Computed values

* BiGaGe7O18 (space group P4_2nm): G₀W₀@r2SCAN G0W0 onset of fast hole-initiated impact ionisation 6.6 eV, G0W0 electron lifetime at 15 eV above the CBM 6.02 fs, calculated Eg (G0W0, as used in the ionization rates) 2.59 eV